{"compound": "bare Mo(110) versus 4H-SiC(0001), with one H on each top Si atom", "system": "initial uptake of MoO2Cl2 after the inhibitor aniline (100 Pa; a layer with a one-molecule gap in each cell wherever it stays), precursor supplied at 10 Pa", "method": "transition-state theory on rev-vdW-DF2//r²SCAN+rVV10 (no better than guessing on published processes)", "remark": "this method missed its lab check on sticking probabilities; first steps on ideal surfaces, not a film's selectivity; the limits are for a further step that takes 1 s or no time; this approach missed its lab check on selectivity; uptake on Mo(110) may be too high", "lower limit of log10 of the uptake rate on Mo(110) over that on H-terminated SiC (400 °C)": 11.6, "lower limit of log10 of the uptake rate on Mo(110) over that on H-terminated SiC (550 °C)": 10.3, "upper limit of log10 of the uptake rate on Mo(110) over that on H-terminated SiC (400 °C)": 13.5, "upper limit of log10 of the uptake rate on Mo(110) over that on H-terminated SiC (550 °C)": 14.1}